Simulation summary

RPA, on RPBE's structures gives tetragonal NbRh3Al2(001) (P4/mmm) a ΔE_ads of CO at the RPA level of -1.52 eV.
RPA, on RPBE's structures gives orthorhombic MoRu(110) (Cmmm) a ΔE_ads of CO at the RPA level of -1.71 eV.
RPA, on RPBE's structures gives the (001) surface of Ti4CN3 (I4/mmm) (sites: 2) a ΔE_ads of CO at the RPA level of 0.02 eV.
RPA, on RPBE's structures gives tetragonal HfZnGe2(001) (P4/nmm) a ΔE_ads of CO at the RPA level of -0.66 eV.
RPA, on RPBE's structures gives tetragonal W8Mo(110) (I4/mmm) (sites: 2) a ΔE_ads of CO at the RPA level of -1.55 eV.
RPA, on RPBE's structures predicts that the (001) surface of Er2CuSb4 (P-4m2) has a ΔE_ads of CO at the RPA level of -0.38 eV.
RPA, on RPBE's structures gives the (31-1) surface of Zr2Ti2N3 (C2/m) a ΔE_ads of CO at the RPA level of -1.54 eV.
the study of adsorption in the RPA (on RPBE's orbitals and r2SCAN's structures) gives delafossite CuGaO2(01-12) (sites: 1) a ΔE_ads of CO at the RPA level of -0.19 eV.
RPA, on RPBE's structures predicts that the (130) surface of ZrPdAl2 (Cmcm) has a ΔE_ads of CO at the RPA level of -1.71 eV.
RPA, on RPBE's structures predicts that orthorhombic Zr2ZnAs(001) (Amm2) (sites: 2) has a ΔE_ads of CO at the RPA level of -1.35 eV.
RPA, on RPBE's structures gives hexagonal Ti10Si3As3(10-10) (P-62m) a ΔE_ads of CO at the RPA level of -1.91 eV.
RPA, on RPBE's structures predicts that orthorhombic Ca2Ir2Ga(112) (Immm) has a ΔE_ads of CO at the RPA level of -2.05 eV.
RPA, on RPBE's structures gives hexagonal Ce2Ni3Ru3B4(10-10) (P6/mmm) (sites: 2) a ΔE_ads of CO at the RPA level of -1.86 eV.
RPA, on RPBE's structures gives monoclinic TiNb5C4(100) (C2/m) a ΔE_ads of CO at the RPA level of -4.10 eV.
RPA, on RPBE's structures predicts that the (001) surface of Hf3Ni4Ge4 (Immm) has a ΔE_ads of CO at the RPA level of -1.98 eV.
RPA, on RPBE's structures predicts that the (011) surface of SrNiIr (Imma) has a ΔE_ads of CO at the RPA level of -2.59 eV.